DFT results

With RPBE//r2SCAN+rVV10, we obtain for the etch step *MoOF3 + *F → MoOF4(g) (the Mo is an adatom, and takes F from the terrace) on Mo(110) with 0.9 F per nm² on its terrace (1.12 nm² cell) (remark: not checked against measurements) a reaction energy (to the adsorbed product in its lowest form found) of 0.48 eV. With RPBE//rev-vdW-DF2, we obtain for the reaction Ru(dmpd)2* + O* → Ru(CH3C(CH)CHC(CH2)CH3)(dmpd)* + OH* on Ru(10-15) (dmpd: 2,4-dimethylpentadienyl) (remark: this method puts whole depositions too far uphill) a reaction energy (each species adsorbed separately) of -1.21 eV. With optB88-vdW//r2SCAN+rVV10, we obtain for the reaction HfCl4 → HfCl3* + Cl* on a-Ta<sub>2</sub>O<sub>5</sub> (4.7 OH/nm²) (in-plane cell area 1.27 nm²) (remark: not checked against measurements; one patch of a glass that a learned potential made; the slab has a lower form) a reaction energy (from the separated reactants to the adsorbed products) of -1.93 eV. Calculations on the reaction Al(hfac)I2* → Al(hfac)I* + I* on Al-terminated θ-CuAl2(001) (hfac: hexafluoroacetylacetonate) with rev-vdW-DF2 (remark: this method puts whole depositions too far uphill; an adsorbate has partly split) yield a reaction energy (each species adsorbed separately) of -0.19 eV. With optB88-vdW//r2SCAN+rVV10, we obtain for the reaction Ru(tmm)(CO)3 → Ru(tmm)(CO)2* + CO* (Ru(tmm)(CO)3 = tricarbonyl(trimethylenemethane)ruthenium) at a full inhibitor layer of ethanol (bound by EtOH → C2H5O* + ½ H2; 4.7 per nm²), less one molecule per cell, on bare copper(111) (in-plane cell area 1.48 nm²) (remark: not checked against measurements; the inhibitors move aside, over an unknown barrier) a reaction energy (from the separated reactants to the adsorbed products) of -0.25 eV. Calculations on the formation of CCC* and adsorbed atomic carbon from CCCC* on Al-terminated gamma-TiAl(110) with optB88-vdW//rev-vdW-DF2 (remark: not checked against measurements) yield a reaction energy (each species adsorbed separately) of -0.64 eV. With HSE06-D3(BJ)//r2SCAN+rVV10, we obtain for the reaction O-H* + Ru(C6H6)(chd) → O-Ru(C6H6)(chd·H)* (Ru(C6H6)(chd) = (benzene)(1,3-cyclohexadiene)ruthenium) at a full inhibitor layer of bis(dimethylamino)dimethylsilane (bound by SiMe2(NMe2)2 + H* → SiC4H12N* + C2H7N; 0.7 per nm²) on methylated a-SiO<sub>2</sub> representing SiOCH, with surface densities of 2.8 nm⁻² for Si-CH<sub>3</sub> and 1.4 nm⁻² for OH (in-plane cell area 1.45 nm²) (remark: not checked against measurements; one patch of a glass that a learned potential made; the slab may have a lower form) a reaction energy (from the separated reactants to the adsorbed products) of -0.12 eV. With r2SCAN+rVV10, we obtain for the reaction imidazole → N2C3H3* + H* (by N-H scission, opening one of the surface's Si-N bonds) on a-Si<sub>3</sub>N<sub>4</sub> slab terminated by NH<sub>2</sub> (4.3 nm⁻²) and NH (4.3 nm⁻²) (in-plane cell area 1.16 nm²) (remark: not checked against measurements; its edge-sharing tetrahedra may be unusually reactive; one patch of a glass that a learned potential made; the slab has a lower form) a reaction energy (from the separated reactants to the adsorbed products, with the surface annealed) of -0.79 eV. With rev-vdW-DF2//r2SCAN+rVV10, we obtain for the reaction O-H* + Hf(NMe2)4 → O-Hf(NMe2)3* + HNMe2 (Hf(NMe2)4 = tetrakis(dimethylamido)hafnium) at a full inhibitor layer of butanal (bound by butanal + H* → C4H9O*; 3.0 per nm²), less one molecule per cell, on hydroxylated m-ZrO<sub>2</sub>(-111) with 4.5 × 10¹⁴ bridging OH/cm² (in-plane cell area 1.33 nm²) (remark: not checked against measurements; the separated products may be too high) a reaction energy (from the separated reactants to the separated products) of -1.90 eV. With RPBE//rev-vdW-DF2, we obtain for the reaction CNH(a) → CN(a) + H(a) on IrSi(011), Si termination, b < a < c axis convention (remark: not checked against measurements) a reaction energy (each species adsorbed separately) of 0.36 eV. With RPBE//rev-vdW-DF2, we obtain for the reaction MoO(OH)* → MoO2* + H* on Mo/N-terminated β-Mo2N(001) (remark: this method puts whole depositions too far uphill) a reaction energy (each species adsorbed separately) of -0.49 eV. Calculations on the reaction OH* + EtSH → SEt* + H2O (surface group's replacement) on hydroxylated wurtzite ZnO(0001), with 5.6 bridging OH per nm² (1.08 nm² cell) with RPBE//r2SCAN+rVV10 (remark: not checked against measurements; the polar slab has an unscreened field; the product isn't quite the equation's) yield a reaction energy (from the separated reactants to the separated products) of -0.30 eV, a reaction energy (from the separated reactants to the adsorbed products, before desorption) of -0.90 eV and a desorption energy of the gaseous product of 0.60 eV.